Compound & System & Method & Remark & Result \\
\hline
reaction Rh(acac)(CO)2* → Rh(CO)2* + acac* on Rh(111) precovered with 10.2 H per nm² & 1.57 nm² cell, acac: acetylacetonate & r2SCAN+rVV10//rev-vdW-DF2 & the same calculation in rev-vdW-DF2 missed its lab check on clean surfaces' barriers; the barrier may be too high, as the path starts above the reactants' lowest state; the slab's lower magnetic state isn't used & forward activation barrier from the adsorbed reactant 1.39 eV; transition-state energy relative to the gas-phase reactant -2.13 eV; change in apparent activation energy relative to the clean surface, both measured from the gas phase 0.86 eV \\
AlH2(MeCp) adsorbed on Al/Sc-terminated Al3Sc(111) & - & optB88-vdW//rev-vdW-DF2 & the same calculation in rev-vdW-DF2 missed its lab check on binding energies; some starts fell apart, so it may be short-lived & free energy of adsorption with harmonic vibrational contributions at 200 °C and 10 Pa -0.42 eV; free energy of adsorption with harmonic vibrational contributions at 300 °C and 10 Pa -0.13 eV; free energy of adsorption with harmonic vibrational contributions at 400 °C and 10 Pa 0.14 eV \\
a-InGaZnO (In:Ga:Zn = 2:1:1) & O atom (neighbours Zn at 1.92 Å (which has 4 O), In at 2.03 Å (6 O), In at 2.13 Å (6 O); 3.4 Å from the defect) at an O vacancy (charge 0; the missing O was bonded to 2 In and 2 Zn; nearest metals In at 1.3 Å, In at 1.8 Å, Zn at 2.3 Å, Zn at 2.7 Å and Ga at 3.5 Å), 1 eV broadening, energies calibrated against the measured ZnO peak & LAK with a full core hole on r2SCAN geometries & such values missed their lab check; a learned potential made the glass; includes a lasting rearrangement of the glass & leading-edge position of the O K-edge XAS at σ_abs = 0.25 Mb 531.44 eV; centre of gravity of the oxygen K-edge X-ray absorption spectrum over 528–548 eV 538.40 eV; position of the 1st of 3 absorption peaks at the O K edge 533.3 eV; E_peak (O K-edge XAS, 2nd of 3 peaks) 539.0 eV; energy position of peak 3 of 3 in the O K-edge absorption spectrum 544.9 eV \\
an isolated pair of neutral Be and O atoms & lowest electronic state found, relative to the separate atoms & scalar-relativistic ωB97M-V & not checked against measurements & pair potential V(r) at r = 0.6 Å 62.70 eV; pair potential V(r) at r = 0.7 Å 35.49 eV; pair potential V(r) at r = 0.8 Å 17.52 eV; pair potential V(r) at r = 0.9 Å 6.641 eV; pair potential V(r) at r = 1 Å 0.500 eV; pair potential V(r) at r = 1.1 Å -2.729 eV \\
gaseous WSCl⁺ & triplet, cation of: chlorosulfidotungsten & ωB97X-D3(BJ) & - & ZPE correction 0.078 eV \\
gas-phase reaction SiH3F → SiHF + H2 & - & optB88-vdW//PBE0-D3(BJ) & the same calculation in ωB97M-V missed its lab check on main-group barriers & one-step enthalpy of activation, 298 K 248.7 kJ/mol \\
scission of surface-bound AlH₂(CH₃) into surface-bound AlH₂ and CH₃ on the Al termination of θ-CuAl₂(001) & - & RPBE//rev-vdW-DF2 & - & forward activation barrier from the adsorbed reactant 0.70 eV; transition-state energy relative to the gas-phase reactant -0.81 eV \\
wurtzite AlN with Zn on 16.7% of the cation sites and Zr on 16.7% of the cation sites & (0001) film at +3% biaxial strain, one quasi-random Al32Zn8Zr8N48 cell & r²SCAN & not checked against measurements & basal-plane static dielectric constant at fixed strain 10.76; static k value along c at fixed strain 15.71 \\